Computed values

Q: What does r2SCAN give for HfO2:Y,Ta (12.5 and 12.5 cat%, respectively) in the monoclinic P21/c phase (stress-free, one quasi-random Hf24Y4Ta4O64 cell) (remark: not checked against measurements)?
A: The energy relative to the polar Pca21 phase is -40.9 meV per formula unit.

Task: estimate the scalar-relativistic ωB97M-V result for an isolated system of one neutral aluminum atom and one neutral bromine atom (lowest electronic state found, relative to the separate atoms) (remark: not checked against measurements).
Answer: interaction energy (0.5 Å apart) 939.7 eV, interaction energy (0.6 Å apart) 542.1 eV, interaction energy (0.7 Å apart) 315.4 eV, interaction energy (0.8 Å apart) 193.4 eV, interaction energy (0.9 Å apart) 125.1 eV and interaction energy (1 Å apart) 83.94 eV

Task: estimate the rev-vdW-DF2 result for the band of the O-H stretch of weakly hydrogen-bonded OH bonded to three Mg (3 modes per cell) at the reacting site after the step O-H* + HfCl4 → O-HfCl3* + HCl on hydroxylated MgO(111), with 13.1 bridging OH per nm² (0.9 nm² cell) (remark: such values missed their lab check in r2SCAN+rVV10; the product may have lower forms).
Answer: harmonic wavenumber (intensity-weighted mean) 3580 cm-1

Task: estimate the rev-vdW-DF2 result for the reaction HCHO* → HCO* + H* on Al-terminated Al3Ti(110) (remark: this method missed its lab check).
Answer: activation barrier from the adsorbed reactant 0.84 eV and energy of the transition state relative to the gas-phase reactant -0.76 eV